Simulation summary

## Pt3AuB [R-3m]
DFT-r2SCAN results
energy of formation: -0.21 eV/atom